DFT results

crystal	system	method	remark	result
P42/nmc tetragonal ZrO2, Y on 12.5% of cation sites, compensating O vacancies on 3.12% of O sites	in-plane lattice fixed to the polar phase's (111) plane at +2% biaxial strain, most stable orientation of this phase, one Zr28Y4O62 special quasirandom structure	r²SCAN+rVV10	the tetragonal cell is distorted, and is tetragonal only on average	crystal density 5.822 g/cm^3; effective frequency of the polar phonons 209 cm^-1
β-phase Si3N4 (10-10) surface with areal densities of 4.5 NH2/nm² and 4.5 NH/nm²	band of the symmetric N-H stretch of hydrogen-bonded NH2 bonded to Si (6 modes per cell), cell area 1.3 nm²	r²SCAN+rVV10	not checked against measurements	infrared band strength per cell for out-of-plane polarisation 15 km/mol
an O vacancy in amorphous InGaZnO4 of low density (4.75 g/cm³)	168-atom sample no. 7	HISS	a learned potential made the glass; not checked against measurements	Em (long-range, from the deepest site), q = +2 1.69 eV
the aqueous reaction H2O2 + Si(OH)(GeH3)2(SiH3) → H2O + Si(OH)(GeH3)2(OSiH3)	undissociated molecules at 1 mol/L in pure water, no explicit solvent	LC-ωPBE-D3(BJ)/SMD//B3LYP-D4	checked against only a few measurements	Gibbs free energy change for the reaction at 25 °C -507.6 kJ mol⁻¹
Au substituted at the Cu position in non-crystalline Cu50Ta50	site-averaged	PBEsol on r²SCAN geometries	not checked against measurements; a learned potential made the glass; only 2 sites gave a value; sites were chosen for an easy hop of the host's atom	binding energy of the solute–V_Cu pair at neighbouring sites (positive = bound) 0.10 eV; Em into a neighbouring V_Cu 0.56 eV
rearranged CHF2CH2⁺ → C2H3F⁺ + F (gas phase)	parent molecule: 2,2-difluoroethyl radical	ωB97M-V//ωB97X-D3(BJ)	not checked against measurements	dissociation energy at 0 K 4.91 eV
Ru monomer on Ta(110) with a quarter of the first-layer atoms replaced by Pd	-	RPBE	the same calculation in r2SCAN+rVV10 missed its lab check on metal adatoms; the added element's arrangement is assumed	adsorption energy relative to the free atom (negative = bound) -5.844 eV
m-hafnium(IV) oxide	W in an interstitial position, charge +1, spin 1/2, about C1 symmetry, nucleus: Hf with 7 O at 2.10 to 2.26 Å and 1 W at 2.84 Å, 2.84 Å from the atom with the most spin	HSE06	-	site spin magnetisation (Voronoi-cell integration) 0.010 electrons; d contribution to the site's PAW-sphere spin magnetisation 0.010 electrons
gas-phase dissociation CH2=CMeCOOMe → CH3C(CH2)CO + OCH3	parent molecule: methyl methacrylate	CCSD(T)//ωB97X-D3(BJ)	not checked against measurements	bond dissociation energy at 0 K 4.23 eV
splitting of chemisorbed MoOBr into adsorbed MoBr and an oxygen adatom on Si-terminated Mo3Si(110)	-	r²SCAN+rVV10//rev-vdW-DF2	this method puts whole depositions too far uphill	surface reaction energy ΔE, each adsorbate in its own cell 0.42 eV
a-Ga-Zn-O (cation ratio Ga:Zn = 1:1)	Zn atom (neighbours O at 1.85, 1.97 and 1.97 Å; nearest metal Ga at 2.71 Å; 2.04 Å from the defect) at an O vacancy (charge +1; the missing O was bonded to 1 Ga and 2 Zn; nearest metals Ga at 1.7 Å, Zn at 2.0 Å, Zn at 2.1 Å, Zn at 2.9 Å and Zn at 3.8 Å)	HSE06 on r²SCAN geometries	a learned potential made the glass; this form is never the stable one in HSE06	s-projected atomic spin population (PAW sphere) 0.007 electrons; p-orbital spin population in the atom's PAW sphere 0.016 electrons; l = 2 spin population in the atom's PAW augmentation sphere 0.009 electrons
gaseous RuF	name: ruthenium monofluoride	ωB97M-V//ωB97X-D3(BJ)	-	ground state multiplicity M 4
single Sb atom on freestanding 1T-HfS2 monolayer with two S vacancies at nearest sites on opposite faces	-	rev-vdW-DF2 on r²SCAN+rVV10 geometries	not checked against measurements; may not be converged; leaving the opening costs more	through-sheet diffusion barrier from where the atom lands 2.07 eV
COH* → OH* + C* on Si-terminated NbSi2(10-12)	-	optB88-vdW//rev-vdW-DF2	not checked against measurements	surface reaction energy ΔE, each adsorbate in its own cell -1.35 eV
cubic NaCl-structured Al0.75Sc0.25N with anion-site O (6.25% of anion sites) compensated by cation-site vacancies (2.08% of cation sites)	σ = 0, single SQS configuration, Al35Sc12N45O3	r²SCAN+rVV10	-	mean atomic charge of Al from Bader analysis 2.53 e; mean atomic charge of Sc from Bader analysis 1.91 e; mean atomic charge of N from Bader analysis -2.37 e; mean atomic charge of O from Bader analysis -1.58 e
a-In-Ga-O (cation ratio In:Ga = 1:1)	In atom (bonded to 5 O at 2.04 to 2.21 Å), defect-free, melt-quenched sample 1	r²SCAN with semicore states	such values missed their lab check, which had only other elements; a learned potential made the glass	¹¹⁵In C_Q -155 MHz